According to HSE06, Cu2NbZr3 [P4/mmm] (remark: doubtful: it includes the strain energy of another functional's geometry) has a formation enthalpy of 0.01 eV per atom.
According to r²SCAN, Bi3AsS3 [P21/m] has a formation enthalpy of -0.28 eV per atom.
According to MS0, In4Al2P3Sb3 [R3] (remark: doubtful: it includes the strain energy of another functional's geometry) has a formation enthalpy of -0.20 eV per atom.
At the PET-OMAD-S (machine-learned potential) level, La4Ag3Cu [P4/mmm] shows a formation enthalpy of -0.31 eV per atom.
At the SG4 level, B3NPAs [Cm] (remark: doubtful: it includes the strain energy of another functional's geometry) shows a formation enthalpy of -0.10 eV per atom.
At the PBEsol level, ZnCuAgGeTe4 [I-4] shows a formation enthalpy of -0.12 eV per atom.
At the LDA level, Zn4Cu4Hf [I4/mmm] (remark: doubtful: it includes the strain energy of another functional's geometry) shows a formation enthalpy of -0.06 eV per atom.
According to PBEsol, Pb3S2Se [P21/m] has a formation enthalpy of -0.54 eV per atom.
At the PET-OMat-S (machine-learned potential) level, ZnPd6Si [I4/mmm] shows a formation enthalpy of -0.41 eV per atom.
At the PBEsol level, MoHf5Si4 [P4/m] shows a formation enthalpy of -0.84 eV per atom.
At the r²SCAN level, Zn4Cd2Mg6Te3S9 [Pm] (remark: doubtful: it includes the strain energy of another functional's geometry) shows a formation enthalpy of -1.07 eV per atom.
At the r²SCAN level, Al3Pd7 [C2/m] shows a formation enthalpy of -0.77 eV per atom.